First-principles data

Formula, System, Functional, Remark, Result
Mn on a Si site at the Si-terminated CoSi₂(111)/N-terminated wurtzite AlN(0001̄) coincidence interface, "1.10 nm² of interface per solute atom, surface cell ratio 9:13, relative rotation 13.9°, residual AlN strain 0.7% / 0.7%", r2SCAN, "not checked against measurements; an idealized interface, with no sites tried inside the AlN; the conductor would break within itself first", free-surface segregation energy from a substitutional site in bulk CoSi2 (negative if bound) (solute on the CoSi2 fracture surface) -0.83 eV
Cu substituting for Co at the coincidence interface of Si-terminated CoSi2(111) with bcc Ta(110), "one solute atom per 1.22 nm², matched at 5:8 surface cells, rotated by 24.7°, Ta strained by 0.5% and -1.5%", r2SCAN, "not checked against measurements; an idealized interface, with no sites tried inside the Ta; the conductor would break within itself first", free-surface segregation energy from a substitutional site in bulk CoSi2 (negative if bound) (solute on the Ta fracture surface) 0.49 eV